Computed values

PBEsol predicts that Zr$_{3}$Cu$_{4}$Si$_{2}$ (zirconium copper silicide) (P$\bar{6}$2m) (remark: doubtful) has a resistivity from phonons at 300 K (in the basal plane) of 84.68 μΩ cm, a resistivity from phonons at 300 K (along c) of 72.70 μΩ cm, an electron-phonon coupling constant λ of 0.309 and an electrons' mean free path at 300 K of 4.873 nm. r2SCAN gives FeAlGe (iron aluminum germanide) (P4/nmm) (sheared by +4.5% between the [110] and [001] axes) a mean distance to the nearest neighbour of 2.430 Å, a shortest distance from Fe to its first shell of neighbours of 2.415 Å and a longest distance from Fe to its first shell of neighbours of 2.805 Å. LDA predicts that Mg$_{2}$BN$_{2}$Br (C2/c) has a mean electronic relative permittivity of 3.765 and a long-wavelength refractive index (mean over directions) of 1.940. PET-OMAD-S (machine-learned potential) gives CaN2 (I4/mmm) a volume of 12.4 Å³ per atom. PBEsol gives Co2Pt8ZnCd (I4/mmm) (at 10 GPa) a volume of 13.9 Å³ per atom. HSE06 gives BaLuTe$_{2}$ (barium lutetium telluride) (P4/mmm) (in the unit cell of BaLaTe$_{2}$) a calculated band gap of 0.00 eV. SCAN+rVV10 gives FeNi3Al4 (P4/mmm) (+1.2% biaxial strain in the (100) plane) a volume of 11.6 Å³ per atom. PBEsol predicts that Ca$_{3}$PI$_{3}$ (Pmm2) has a calculated smallest direct gap of 2.080 eV. PBEsol gives Mo2IrRh (P4/mmm) a resistivity at 300 K of 6.7 μΩ cm. M08-HX predicts that Sr$_{3}$STe$_{2}$ (P$\bar{3}$m1) has a calculated smallest direct gap of 5.132 eV. r2SCAN predicts that the Pt-Rh-Al compound PtRhAl$_{2}$ (I$\bar{4}$m2) (in the unit cell of PtNiAl$_{2}$) has a density of states within about 0.2 eV of the Fermi level of 0.395 states/eV per atom, a mean Fermi velocity of 6.225 10⁵ m/s, a Drude plasma energy (mean over directions) of 6.009 eV, a Drude plasma energy (in the basal plane) of 6.243 eV, a Drude plasma energy (along c) of 5.512 eV and a resistivity times mean free path, ρλ (mean over directions) of 9.702 10⁻¹⁶ Ω m². r²SCAN+D3(BJ) predicts that TiPt2S3Se3 (Cm) (-1.5% biaxial strain in the (001) plane) has a volume of 20.2 Å³ per atom. PBEsol gives AlGeSb (R$\bar{3}$m) a bulk modulus of 54 GPa. PBEsol gives BeHgZnS$_{3}$ (beryllium mercury zinc sulfide) (Imm2) (+1.5% (100) biaxial strain) (remark: without LO-TO splitting) a top optical phonon of 532 cm⁻¹. MACE-MPA-0 (machine-learned potential) predicts that yttrium oxyfluoride (YOF) (P4/nmm) (remark: without LO-TO splitting) has a top optical phonon of 544 cm⁻¹. PBEsol gives the Ta-Ni-Co compound Ta$_{4}$NiCo (I422) (uniaxial strain ε = +1.5% along [001]) a lowest optical phonon at the zone centre (negative if imaginary) of 69.59 cm⁻¹.